Computed values

With PBEsol, we obtain for the rearranged defect that replaces one Si with C in palladium monosilicide [Pnma, no. 62] (remark: not checked against measurements) a formation energy relative to that of interstitial C next to a vacancy of Si of -0.90 eV.